First-principles data

Calculations on the monoclinic polymorph of ZrO2 (space group P21/c) (ε_xx = ε_yy = 0% referred to the polar phase's (011) plane, this phase's own lowest-energy orientation) with DFT-LDA (remark: not checked against measurements) yield a one third of the trace of the static dielectric tensor at fixed strain of 23.6, a static permittivity normal to the film (at fixed strain, with its long axis at about 45° to the film's normal, its twofold axis in the film's plane and the normal within its acute angle) of 20.7, an ε_∞ (mean) of 5.30, a lowest principal static dielectric constant at constant strain of 17.4, an intermediate principal value of the clamped static dielectric tensor of 25.0 and an ε_max^S (static, largest principal value) of 28.3.
Calculations on the etch step (*O)2ZrF2 + HCl(g) → (*O)ZrClF2···*OH (HCl adding across the Zr-O back bond; once the site has reacted with 1 HF; Zr in place of the reacting Si atom; the site also has a dative bond to *OH) on low-cristobalite SiO2(101) carrying 4.9 single silanol (≡Si–OH) sites per nm² (cell area 1.63 nm²) with HSE06-D3(BJ)//r2SCAN+rVV10 yield a calculated band gap of the thin slab before the reaction step, including surface states of 7.48 eV, a highest occupied level of the slab relative to the vacuum level before reaction of -9.23 eV, a pre-reaction lowest unoccupied energy level of the slab with respect to vacuum of -1.74 eV, a calculated band gap of the thin slab at the transition state, including surface states of 7.02 eV and a calculated band gap of the thin slab with adsorbed products, including surface states of 6.54 eV.
With HSE06 (relaxed in HSE06), we obtain for interstitial O in amorphous In-Ga oxide (In:Ga = 1:2) (at a site where it rests at charge 0 as a peroxide ion, with O bonded to Ga at 1.93 Å, In at 2.58 Å, and O bonded to In at 2.09 Å, In at 2.22 Å) (remark: a learned potential made the glass; not checked against measurements, and a related check on crystals missed; one site in one model) a (1−/0) CTL below the CBM of 0.57 eV, a (2−/1−) CTL below the CBM of 1.53 eV, a (2−/0) CTL above the VBM of 1.81 eV, a (1−/0) CTL above the VBM of 2.29 eV and a (2−/1−) CTL above the VBM of 1.32 eV.
Calculations on gaseous WH5 (name: tungsten pentahydride) with ωB97M-V//ωB97X-D3(BJ) yield a contribution of tungsten 5d atomic orbitals to the molecular orbital holding the excess electron in the relaxed anion of 98 % and a root-mean-square (RMS) radius of the orbital occupied by the extra electron in the geometry-optimized anion of 1.3 Å.
Calculations on an O atom (bonded to 2 In and 1 Ga; 3.06 Å from the defect) at interstitial H (charge +1; as a hydroxyl; nearest metals In at 2.6 Å, In at 2.6 Å, In at 2.9 Å, Ga at 3.1 Å and In at 3.1 Å) in reduced-density amorphous InGaZnO4 (ρ = 5.24 g cm⁻³) with r²SCAN (remark: such values missed their lab check; a learned potential made the glass) yield an oxygen-17 quadrupolar coupling C_Q of 4.21 MHz and an EFG asymmetry parameter η of 0.89.
Calculations on a silicon dangling bond with back bonds to two oxygen atoms and one silicon atom near the interface of SiO2 with Si0.75Ge0.25(110) strained to match the silicon lattice (1.4 Å into the amorphous SiO2 from interface 1, total charge 0, reaction: Si• + NH3 → Si-NH2 + H) with RPBE (remark: one path at one site in one model; the released atom ends up bonded, not free; an end point may not be fully relaxed; more than one step, with one saddle converged; not checked against measurements) yield a forward energy barrier of 0.18 eV.
Calculations on the carbon-hydrogen pair (C(O)–H(i)) in ferroelectric orthorhombic HfO2 (ground-state configuration in each charge state) with HSE (remark: its two charges lie on unlike sites or axes; not checked against measurements) yield an ε(+1/-1) − E_VBM at ΔV/V = -1.5% (hydrostatic) of 2.950 eV, an ε(+1/-1) − E_VBM at ΔV/V = +1.5% (hydrostatic) of 2.931 eV, an ε(+1/-1) − E_VBM at -2% biaxial (001) strain of 2.940 eV, an ε(+1/-1) − E_VBM at +2% biaxial (001) strain of 2.934 eV, a (+1/-1) charge transition level above the VBM at -1% strain under uniaxial stress along [100] of 2.956 eV and a (+1/-1) charge transition level above the VBM at +1% strain under uniaxial stress along [100] of 2.921 eV.
With r2SCAN ΔSCF on r2SCAN+rVV10 geometries, we obtain for a Cl atom (in Cl3Ge; bonded to Ge; one of 3 alike) of reacted GeCl4 (split into Cl3Ge (on Ge) and Cl (on Si)) on (100)-oriented Si0.5Ge0.5 in the 2×1 dimer reconstruction with one chemisorbed H at every dimer atom (θ = 0.82 nm⁻²) (remark: not checked against measurements; one random arrangement of the alloy; other products may be lower) a Cl 2p3/2 BE shift (reference: Cl attached to Ge in GeCl4 vapor) of -2.92 eV, a Cl 2p3/2 binding-energy shift excluding final-state relaxation, relative to Cl bound to Ge in gaseous GeCl4 of -1.18 eV and a final-state contribution to the Cl 2p3/2 core-level shift relative to Cl bonded to Ge in gas-phase GeCl4 of -1.74 eV.
With PBE0-D3(BJ), we obtain for gaseous MoCl5(SH) a shortest Mo-Cl bond length (center to ligand) of 2.280 Å, a longest center-to-ligand Mo-Cl distance of 2.303 Å, a r(Mo-S) between the central atom and the ligand of 2.350 Å, an IAO atomic charge at the Mo centre of 1.19 e and a central-atom Mo charge from Bader charge analysis of 2.19 e.
With r²SCAN, we obtain for a Ga atom (bonded to 5 O; 3.28 Å from the defect) at an O vacancy (charge 0; the missing O was bonded to 2 Ga and 2 Zn; nearest metals Zn at 1.6 Å, Ga at 1.6 Å, Zn at 2.2 Å, Ga at 2.3 Å and Ga at 3.2 Å) in amorphous Ga-Zn-O with Ga:Zn = 5:1 (remark: not checked against measurements; a learned potential made the glass; with the core hole its sign may differ) an initial-state Ga 1s core-level shift (CLS) from the mean Ga binding energy in the defect-free film of 0.08 eV and an initial-state chemical shift of the Ga 1s XPS binding energy from the same atom's defect-free value of -0.02 eV.
With scalar-relativistic r2SCAN, we obtain for an isolated pair of neutral H and Au atoms (lowest electronic state found, positive if the Au end is positive) a dipole moment at a separation of 0.7 Å of 0.62 D, a dipole moment at a separation of 0.8 Å of 0.70 D, a dipole moment at a separation of 0.9 Å of 0.79 D, a dipole moment at a separation of 1 Å of 0.89 D, a dipole moment at a separation of 1.1 Å of 0.98 D and a dipole moment at a separation of 1.2 Å of 1.05 D.
Calculations on a surface O atom (bonded to 3 Al; accepting an H bond from O; 3.0 Å below the adsorbate-free surface's top heavy atom) beside intact adsorbed BF3 on a-Al2O3 (7.2 OH/nm²) (θ = 0.90 nm⁻²) with r2SCAN+rVV10 (remark: one small patch, and a learned potential made the glass; the surface is metastable, as it has a lower form; a bond of the surface opens) yield a shortest O–Al bond length of 1.77 Å, a longest O-Al bond distance of 1.91 Å and a H···A contact length of the accepted hydrogen bond (D = O) of 1.67 Å.
With LC-ωPBE-D3(BJ)/SMD//B3LYP-D4, we obtain for the aqueous cleavage of the Al-N bond of [Al(OH)3-NH2]⁻ (a cluster model of AlN in an alkali) by F⁻ (plus 3 explicit H2O, etchant conc. 1 M, route beginning with attachment of the incoming group to the metal) (remark: this method missed its lab check; the change with temperature is unreliable; continuum solvation is poor at so high a charge; the metal has fewer neighbors than in many solids, so may react far more easily than its film; the metal may hold too few waters; ωB97M-V's barriers on metals are below measured ones) a log10 of the Eyring rate constant per bond (s⁻¹) at 80 °C and 1 M etchant of 5.6.
With a mean-field microkinetic model on rev-vdW-DF2 (worse than guessing on published processes), we obtain for Mo(110) surface under thermal ALD of Mo with MoOF4, NH3 and H2 supplied in turn (doses: 10 Pa for 2 s then 100 Pa for 10 s then 100 Pa for 10 s, with 5 s purges) (remark: this model missed its lab check; saturation is unsure, as dense layers rebuild the surface; no growth of Mo, with solid MoN favoured; that may be false, as this functional puts deposition too far uphill) a net Mo GPC at 100 °C of 0.00 atoms/nm² and a net Mo GPC at 200 °C of 0.00 atoms/nm².
With PBEsol on r2SCAN geometries, we obtain for ruthenium diffusing by the vacancy mechanism in ZrN (space group Fm-3m) (substituting for Zr, as a complex with a vacant Zr site) (remark: not checked against measurements) a solute–vacancy binding energy (positive = attractive) of 0.39 eV.
With r2SCAN+rVV10, we obtain for a 5-layer stack of WSe2 in AbA BaB CbC BcB CbC stacking (sites lettered from the bottom, anions in capitals) (remark: not checked against measurements) an interlayer binding energy per interface of 22.37 meV/Å^2, an electrostatic potential jump from the vacuum below to the vacuum above of 48.4 mV and a 2D polarization P_z (+z upward, normal to the layers) of 0.429 pC/m.
With harmonic transition-state theory on r2SCAN+rVV10//rev-vdW-DF2, we obtain for the formation of ScBr2* and AlBr* from ScBr3* and Al* on the Al/Sc-terminated Al3Sc (111) facet (remark: the same calculation in rev-vdW-DF2 missed its lab check on barriers) a log10 of the forward rate constant in site⁻¹ s⁻¹ at 200 °C and unit coverages of 2.4, a log10 of the forward rate constant in site⁻¹ s⁻¹ at 300 °C and unit coverages of 4.1, a log10 of the forward rate constant in site⁻¹ s⁻¹ at 400 °C and unit coverages of 5.4 and a log10(k_rev/s⁻¹) at 300 °C, per site at unit coverages of 10.7.
With ωB97M-V//r2SCAN+rVV10, we obtain for the reaction Ga(CH3)3(g) → Ga(CH3)2* + CH3* (dissociative adsorption; Ga(CH3)2 goes to the As atom and CH3 to the Ga atom) at two top atoms that surface each other across a trough (bare Ga and bare As) on clean GaAs(110) surface (1.35 nm² supercell) (remark: not checked against measurements) a reaction energy from separated reactants to product of -1.10 eV.
Calculations on an isolated system of one neutral scandium atom and one neutral lutetium atom (lowest-energy state found, ratio of the interatomic potential to the unscreened nuclear repulsion) with scalar-relativistic r2SCAN (remark: not checked against measurements) yield a Coulomb screening function at an internuclear distance of 0.7 Å of 0.0195, a Coulomb screening function at an internuclear distance of 0.8 Å of 0.0132, a Coulomb screening function at an internuclear distance of 0.9 Å of 0.00893, a Coulomb screening function at an internuclear distance of 1 Å of 0.00614, a Coulomb screening function at an internuclear distance of 1.1 Å of 0.00429 and a Coulomb screening function at an internuclear distance of 1.2 Å of 0.00301.
Calculations on the model's 40 Ga atoms bonded to four As in the GaAs in a stack of epitaxial In0.5Ga0.5P on GaAs(001) with no misfit strain relaxation with PBEsol on HSE06 geometries (remark: atoms' shifts narrowly missed their lab check; one small model of the interface; the alloy is an ordered stand-in) yield an average Ga 2p binding-energy shift in the initial-state approximation, referenced to the mean of the gallium atoms inside the GaAs of 0.00 eV, a lowest initial-state Ga 2p BE shift with respect to the average line position in the GaAs interior of -0.02 eV and a max. initial-state Ga 2p CLS (vs. GaAs-interior average) of 0.02 eV.
Calculations on acid hydrolysis of the Si–N bond in the silicon nitride cluster model SiF3-NH2 by H3O⁺ in aqueous solution (3 additional explicit H₂O, etchant at 1 mol L⁻¹, associative reaction path) with LC-ωPBE-D3(BJ)/SMD//B3LYP-D4 (remark: this method missed its lab check; a structure keeps a stray imaginary mode; probably too high, as the hydronium must stay beside the bond) yield a TS3 free energy referenced to the free reactants (H transfer, 25 °C) of -15.3 kJ mol⁻¹.
With HSE06 (relaxed in HSE06), we obtain for oxygen interstitial defect in amorphous In-Ga-Zn oxide of metal composition In:Ga:Zn = 10:1:1 (site whose q = 0 relaxed structure is a peroxide, cation distances 2.10 Å (Zn) and 2.28 Å (In) for one O, 2.18, 2.19 and 2.37 Å (all In) for the other) (remark: a learned potential made the glass; not checked against measurements, and a related check on crystals missed; one site in one model; includes a lasting rearrangement of the glass) a (1−/0) CTL below the CBM of 0.04 eV, a (2−/1−) CTL below the CBM of 0.92 eV, a (2−/0) CTL above the VBM of 1.70 eV, a (1−/0) CTL above the VBM of 2.13 eV and a (2−/1−) CTL above the VBM of 1.26 eV.
Calculations on MoOF4 adsorbed on a full inhibitor layer of acetylacetone (enol) (bound by Hacac → C5H7O2* + ½ H2; 3.4 per nm²), less one molecule per cell, on clean TiN(100) (surface cell area 1.78 nm²) with r2SCAN+rVV10 yield a nearest-neighbour distance from the molecule's F to surface Ti of 1.98 Å, a nearest-neighbour distance from the molecule's O to surface Ti of 1.81 Å, a height of the precursor Mo atom above the topmost heavy atom of the undisturbed layer of -2.1 Å and a net Bader charge on the adsorbed molecule of -1.66 e.
With r²SCAN, we obtain for w-Al0.75Sc0.25N:Ga with Ga at 8.33% of cation sites (biaxially strained (+3%) (0001) film, single Al32Sc12Ga4N48 SQS, coherent polarization reversal through the layered hexagonal phase) (remark: the same calculation in r2SCAN+rVV10 missed its lab check; real films switch at far lower fields) an intrinsic E_c from the steepest slope of the path (forward) of 16.2 MV/cm and an E_c (intrinsic, max. path slope, backward) of 15.5 MV/cm.
Calculations on an isolated system of one neutral carbon atom and one neutral lead atom (in the lowest electronic state located) with scalar-relativistic r2SCAN yield a highest occupied orbital eigenvalue ε_H at 1.8 Å of -5.28 eV and a highest occupied orbital eigenvalue ε_H at 2 Å of -4.85 eV.
Calculations on the reaction Ta(HN(CH3)2)(N(CH3)2)(NH)* → Ta(N(CH3)2)(NH)* + HN(CH3)2* on N-terminated ε-TaN(10-11) with rev-vdW-DF2 yield a Ta-N bond length in the transition state (breaking bond) of 3.59 Å, a ν‡ (magnitude of the imaginary frequency, fixed slab) of 79 cm⁻¹, a transition-state net Bader charge of the adsorbate of 0.36 e and a ZPE difference between transition state and initial state of -0.08 eV.
Calculations on Ru3 cluster adsorbed on clean IrO2(110) (best structure from the search, no reaction with the substrate) with GGA-PBEsol (remark: the same calculation in r2SCAN+rVV10 missed its lab check; may include a change of the surface itself; the thin slab distorts) yield an energy gain per atom on clustering of isolated adatoms (positive if clustering is favorable) of 1.01 eV and a detachment energy of one atom to an isolated adatom of 1.18 eV.
Calculations on the gas-phase dissociation SnCl2(thf) → SnCl(thf) + Cl (thf: tetrahydrofuran) with ωB97M-V//ωB97X-D3(BJ) (remark: not checked against measurements) yield a 0 K bond dissociation energy of 4.15 eV.
With PBEsol on rescaled r2SCAN geometries (VASP), we obtain for Al-site Be at the (111) ISF in Al (space group Fm-3m) (remark: not checked against measurements) a segregation energy at the site closest to the fault plane (negative = bound) of 0.054 eV and an E_seg at the most stable site near the fault, negative for binding of -0.012 eV.
With harmonic transition-state theory on RPBE//rev-vdW-DF2, we obtain for the reaction SiCl3N(C(CH3)(NCH3))(CH3)* → SiCl2N(C(CH3)(NCH3))(CH3)* + Cl* on Co/Si-terminated CoSi(100) (remark: DFT didn't follow the whole path) a log10(k_rev/s⁻¹) at 300 °C, per site at unit coverages of -5.2 and a log10 of the reaction probability per incident gas molecule at 300 °C of -16.6.
Calculations on HfCl4 adsorbed on a full inhibitor layer of acetylacetone (enol) (bound by Hacac + OH* → C5H7O2* + H2O; 2.8 per nm²), less one molecule per cell, on OH-terminated wz-CoO(0001), 5.7 bridge-bonded OH per nm², a model for cobalt's native oxide (A = 1.40 nm², P = 10 Pa) with transition-state theory on r2SCAN+rVV10 (remark: not checked against measurements; with estimated vibrations) yield a log10(θ) at adsorption-desorption equilibrium for the intact molecule, 250 °C, reactions ignored of 0.0.
Calculations on SiH2Cl2 adsorbed on a bare TiSi2 (C54) (001) slab (coverage 0.64 per nm², reacted: split into SiH2 (on Si and Ti) and 2 × Cl (on Ti), 2 Si-Cl bonds opened) with rev-vdW-DF2 (remark: not checked against measurements; the thin slab distorts; the surface is metastable, as it has a lower form; other products may be lower) yield a reactive chemisorption energy, gas-phase reference (negative = exothermic) of -3.21 eV.